At the r²SCAN+rVV10 level, the reaction As-As + HF → As-F + H-As of one molecule with one As-As bond in As₂Se₃ in non-crystalline form (at one 2.57 Å bond picked for a low product, with the attacked As bonded to 2 Se and 1 As, and the leaving As to 2 Se and 1 As at angles of 97° and 98° to the bond, at the transition state) (remark: a learned potential made the glass; other bonds change too; a higher saddle may lie on the way) shows an imaginary wavenumber with the rest of the glass held still of 516 cm-1, a distance from the attacked As to the leaving As of 2.52 Å, a distance from the attacked As to the molecule's F of 3.73 Å, a distance from the molecule's F to the transferred H of 1.47 Å and a distance from the leaving As to the transferred H of 1.58 Å.

According to r²SCAN+rVV10, the reaction Si-Si + NH3 → Si-NH2 + H-Si of one molecule with one Si-Si bond in silicon-rich amorphous SiN:H containing 13 at.% hydrogen (modeled as Si₅₂N₅₆H₁₆) (at one 2.36 Å bond picked as typical, with the attacked Si bonded to 1 H, 2 N and 1 Si, and the leaving Si to 3 N and 1 Si at angles of 104°, 107° and 116° to the bond, at the transition state) (remark: the glass is a bond-switching model) has an imaginary wavenumber with the rest of the glass held still of 1008 cm-1, a distance from the attacked Si to the leaving Si of 3.25 Å, a distance from the attacked Si to the molecule's N of 1.72 Å, a distance from the molecule's N to the transferred H of 1.22 Å and a distance from the leaving Si to the transferred H of 1.96 Å.